- Rh at an Ni site in a-Ni55W45, mean value over the sites sampled: r²SCAN (remark: this method missed its lab check; a learned potential made the glass; some hops end in hardly any well; sites were chosen for an easy hop of the host's atom) Q − Q_self for the vacancy hop, with Ni as the self-diffusing atom (barrier difference less binding) -0.12 eV
- CoSi2(001)/Pca2_1-ZrO2(001)/CoSi2(001) junction in short circuit with Si termination of both electrodes, 8 cation planes thick, fluorite-type CoSi2 strained to fit the film, abrupt single-domain model, polarization counted from cubic fluorite, planes counted from the interface that the polarization points away from: r²SCAN+rVV10 (remark: not checked against measurements) plane-resolved DOS at E = EF in cation plane no. 1 0.046 per eV per cation, plane-resolved DOS at E = EF in cation plane no. 2 0.0058 per eV per cation, plane-resolved DOS at E = EF in cation plane no. 3 0.00024 per eV per cation, plane-resolved DOS at E = EF in cation plane no. 4 1.6e-05 per eV per cation, plane-resolved DOS at E = EF in cation plane no. 5 2.4e-05 per eV per cation, plane-resolved DOS at E = EF in cation plane no. 6 0.00028 per eV per cation
- InGaZnO4 quenched into the amorphous state at 270 K ps⁻¹, Zn atom (bonded to 4 O; 3.84 Å from the defect) at interstitial H (charge -1; as a hydroxyl; nearest metals Ga at 2.5 Å, In at 2.7 Å, Zn at 3.0 Å, In at 3.4 Å and In at 3.5 Å): r²SCAN (remark: such values missed their lab check; a learned potential made the glass; it may ionize in a larger cell; metals trap two of the electrons, and in HSE06 such forms are almost never as stable as charge +1) ⁶⁷Zn C_Q -22.1 MHz, asymmetry parameter of the nuclear quadrupole interaction 0.87
- clean Mo(110) surface, C atom (bonded to 3 H and C; one of 3 alike) of intact adsorbed tBuCOOH, adsorption density 0.89 nm⁻²: r²SCAN ΔSCF on r²SCAN+rVV10 geometries (remark: not checked against measurements) core-level C 1s binding-energy shift (relative to C bonded to 3 H and C in gaseous tBuCOOH, after adding the adsorbate-free surface's work function) -1.27 eV, initial-state part of the C 1s shift (relative to C bonded to 3 H and C in gaseous tBuCOOH, after adding the adsorbate-free surface's work function) 0.90 eV, final-state (screening) part of the C 1s shift (relative to C bonded to 3 H and C in gaseous tBuCOOH, after adding the adsorbate-free surface's work function) -2.17 eV
- tetragonal (P42/nmc) HfO2 with La on 6.25% of the cation sites and compensating vacancies on 1.56% of the O sites, clamped to the polar phase's (111) plane at +2% biaxial strain, in its own lowest orientation, one quasi-random Hf30La2O63 cell: r²SCAN+rVV10 (remark: the tetragonal cell is distorted, and is tetragonal only on average) average volume per cation 34.30 Å3, average biaxial film stress σf (compressive negative) 3.1 GPa
- gaseous Ru(CO)3(tBu-dad)⁺, cation of: tricarbonyl(1,4-di-tert-butyl-1,4-diazabutadiene)ruthenium: ωB97M-V//ωB97X-D3(BJ) GS spin multiplicity 2
- •Ga≡N3 defect near the interface of SiO2 on polar-face Al0.25Ga0.75N, 0.6 Å into the Al0.25Ga0.75N from interface 1, the metal face, (0001), of Al0.25Ga0.75N against SiO2, total charge 0, reaction: Ga• + H2O → Ga-OH + H: HISS + transition-state theory with a kT/h prefactor (remark: one path at one site in one model; the released atom ends up bonded, not free; an end point may not be fully relaxed; may include a change elsewhere in the stack; more than one step, with one saddle converged; the reactants have a lower arrangement; no saddle lies above both ends; not checked against measurements) common logarithm of the forward rate coefficient in s⁻¹, with zero-point correction, at 125 °C -9.3, common logarithm of the forward rate coefficient in s⁻¹, with zero-point correction, at 400 °C 0.0
- gas-phase release of a singly charged hydrogen cation from HCO⁺ to form CO: ωB97M-V//ωB97X-D3(BJ) (remark: not checked against measurements) 0 K dissociation energy 5.87 eV
- amorphous Ga2O3, O atom (bonded to 3 Ga; 3.07 Å from the defect) at an O vacancy (charge +2; the missing O was bonded to 3 Ga; nearest metals Ga at 2.2 Å, Ga at 2.3 Å, Ga at 2.7 Å, Ga at 3.3 Å and Ga at 3.8 Å): r²SCAN (remark: not checked against measurements; a learned potential made the glass; without the cell's charged background, about 0.2 eV higher per unit of positive charge; with the core hole its sign may differ) initial-state O 1s core-level shift (CLS) from the mean O binding energy in the defect-free film 0.07 eV, defect-induced initial-state shift in the O 1s binding energy of the same atom 0.26 eV
- the gas-phase dissociation CFCl2Br⁺ (in loosely held pieces) → CCl2Br + F⁺: ωB97M-V//ωB97X-D3(BJ) (remark: not checked against measurements) 0 K dissociation energy 11.60 eV
- Au interstitial in a-Ta75Si25, starting positions at the largest voids, after relaxation, mean over sites: PBEsol on r²SCAN geometries (remark: not checked against measurements; a learned potential made the glass) solution energy referenced to bulk Au 1.31 eV
- CHCHCHC* dissociation to CCHCHC* + H* at the (111) surface of rhodium: RPBE//rev-vdW-DF2 (remark: not checked against measurements) reaction energy at infinite separation of the adsorbed species -0.23 eV
- amorphous HfO2 with 6.7 OH groups/nm², surface O atom (bonded to 2 H and Hf; donating an H bond to O; 1.2 Å below the adsorbate-free surface's top heavy atom) beside intact adsorbed HF, adsorption density 0.84 nm⁻²: HSE06 ΔSCF on r²SCAN+rVV10 geometries (remark: its lab check passed, but had no case like this; one small patch, and a learned potential made the glass; partly dissociated, with a bond stretched by over 18%; at best metastable, as a reacted form is lower) O 1s core ionization energy (relative to the vacuum level of the surface with no adsorbate, calibrated using one experimental peak) 536.01 eV, oxygen 1s core-electron binding energy shift (ΔCEBE) from the same level in the substrate 1.66 eV
- CH2CHCHO* dissociation to CHCHCHO* + H* at the (111) surface of copper: RPBE//rev-vdW-DF2 (remark: the reactant is unbound in this method, so this means little) transition-state energy relative to the adsorbed reactant 1.16 eV
- 3C-SiC (F-43m) containing 3.0×10²¹ cm⁻³ of substitutional Ga_C (6.25% of the C sublattice), regularly spaced neutral dopants, constrained to the pristine r2SCAN cell, no SO coupling: HSE06 on r²SCAN geometries (remark: not checked against measurements; its carriers are neither clearly free nor bound) ΔEC on doping (host-core aligned) 0.063 eV, spectral weight retained by the conduction band edge 95 %, Ga-projected weight of the conduction-band edge 5.7 %
- amorphous 2:1:1 indium-gallium-zinc oxide, In atom (bonded to 5 O; 3.52 Å from the defect) at an O vacancy holding two H (charge 0; as two H on metals; the missing O was bonded to 4 In; nearest metals In at 1.9 Å, In at 2.4 Å, In at 2.6 Å, In at 3.5 Å and In at 3.6 Å): r²SCAN (remark: not checked against measurements; a learned potential made the glass; includes a lasting rearrangement of the glass; with the core hole its sign may differ) initial-state In 1s core-level shift (CLS) from the mean In binding energy in the defect-free film 0.08 eV, defect-induced initial-state shift in the In 1s binding energy of the same atom 0.07 eV